First-principles data

crystal & system & functional & remark & standard Gibbs free energy change at 25 °C [kJ mol⁻¹] \\
\hline
aqueous conversion of [Sc(C2H5NO2)(OH)(H2O)4]²⁺ (pentagonal bipyramidal, singlet, ligand bound by 2 carboxyl O, protonated at amine N) to [Sc(C2H5NO2)(OH)(H2O)5]²⁺ (capped octahedral, singlet, ligand bound by 1 carboxyl O, protonated at amine N) & balanced by liquid water; ligand, in any protonation state: glycinate & PBE0-D3(BJ)/SMD//B3LYP-D4 with no outer waters & not checked against measurements & 7.8 \\
the aqueous conversion of [Hg(C2H8N2)(H2O)4]²⁺ (octahedral, singlet, ligand bound by 2 amine N) to [Hg(C2H9N2)(OH)(H2O)]²⁺ (T-shaped, singlet, ligand bound by 1 amine N, protonated at amine N) & balanced by liquid water; ligand, in any protonation state: ethylenediamine & ωB97M-V/SMD//B3LYP-D4 with 12 explicit outer waters and a learned potential's vibrations & not checked against measurements; unsure by about 10 kJ/mol & 6.0 \\
aqueous conversion of [Y(SO4)(H2O)7]⁺ (square antiprismatic, singlet, ligand bound by 1 sulfuryl O) to [Y(SO4)(H2O)6]⁺ (square antiprismatic, singlet, ligand bound by 2 sulfuryl O) & balanced by liquid water; ligand, in any protonation state: sulfate & LC-ωPBE-D3(BJ)/SMD//B3LYP-D4 with no outer waters & not checked against measurements & -3.3 \\
aqueous conversion of [Ti(C2H4NO2)(OH)3(H2O)] (distorted octahedral, singlet, ligand bound by 1 amine N and 1 carboxyl O) to [Ti(C2H4NO2)(OH)3] (trigonal bipyramidal, singlet, ligand bound by 1 amine N and 1 carboxyl O) & balanced by liquid water; ligand, in any protonation state: glycinate & ωB97M-V/SMD//B3LYP-D4 with no outer waters & not checked against measurements & 10.5 \\
aqueous conversion of [LaF(OH)(H2O)6]⁺ (dodecahedral, singlet) to [LaF(OH)(H2O)4]⁺ (octahedral, singlet) & stoichiometry completed with H₂O(l) & ωB97M-V/SMD//B3LYP-D4 with 12 explicit outer waters and a learned potential's vibrations & not checked against measurements; unsure by about 10 kJ/mol & 43.0 \\
aqueous conversion of [VO(O2)(OH)(H2O)3] (distorted pentagonal bipyramidal, singlet, ligand bound by 2 O) to [VO(O2)(OH)(H2O)2] (trigonal prismatic, singlet, ligand bound by 2 O) & balanced by liquid water; ligand, in any protonation state: peroxide & LC-ωPBE-D3(BJ)/SMD//B3LYP-D4 with no outer waters & not checked against measurements & -24.4 \\
aqueous conversion of [Al(C6H6NO6)(H2O)2] (octahedral, singlet, ligand bound by 1 amine N and 3 carboxyl O) to [Al(C6H6NO6)(H2O)] (trigonal bipyramidal, singlet, ligand bound by 1 amine N and 3 carboxyl O) & balanced by liquid water; ligand, in any protonation state: nitrilotriacetate & PBE0-D3(BJ)/SMD//B3LYP-D4 with no outer waters & not checked against measurements & 13.1 \\
aqueous conversion of [Al(C6H4O2)2(H2O)2]⁻ (octahedral, singlet, ligand bound by 4 phenolic O) to [Al(C6H4O2)2(H2O)]⁻ (trigonal bipyramidal, singlet, ligand bound by 4 phenolic O) & balanced by liquid water; ligand, in any protonation state: catecholate & r²SCAN-D4/SMD//B3LYP-D4 with no outer waters & not checked against measurements & 2.8 \\